DFT results

B1 INa, -4.5% [111] uniaxial strain, lateral dimensions fixed
functional: GGA-PBEsol
harmonic mean of the directional hole effective masses: 0.687 mₑ
E(ε) − E(0): 6.202 meV per atom
uniaxial stress (tension positive): -1.289 GPa

Co2FeNi (Cmmm, orthorhombic)
functional: GGA-PBE
unit-cell parameter a: 4.995 angstrom
cell length b: 7.136 angstrom
c-axis lattice parameter: 2.488 angstrom
mass density: 8.703 g/cc
average distance from each atom to its closest neighbor: 2.488 angstrom
min. Fe–1NN distance: 2.488 angstrom

ordered Zr0.5Hf0.5N (P4/mmm, tetragonal), fixed ZrTiN2 cell
functional: GGA-PBEsol
average distance from each atom to its closest neighbor: 2.199 angstrom
average Hf-site bond length (6 nearest neighbors): 2.203 angstrom

AuLi2Sb (F-43m, cubic)
functional: GGA-PBE
density of states within about 0.2 eV of the Fermi energy: 0.079 states/eV per atom

CoCu2 (P-3m1, trigonal)
functional: GGA-PBEsol
E_f: 0.10 eV atom⁻¹

α-quartz-type GaAsO4 (P3121), +1.6% biaxial strain in the (10-10) plane, other dimensions held
functional: PET-MAD-S 1.6 (machine-learned potential)
E(ε) − E(0): 2.103 meV per atom
⟨σ∥⟩ (tension positive): 1.480 GPa

Co9Rh (Amm2)
functional: GGA-PBE
magnetization M: 1.56 μB/atom

hcp Co (P63/mmc)
functional: GGA-PBEsol
bulk modulus: 245 GPa
measured: bulk modulus = 183 GPa (ε, 298 K)